First-principles data

Formula  Symmetry  Method  Mean atomic volume [Å³ per atom]
Ag3OsI2Br6  C2/m, #12  r²SCAN+rVV10  28.2
MgAg$_{7}$Zn$_{2}$Sb$_{2}$  Cmmm  r2SCAN  18.8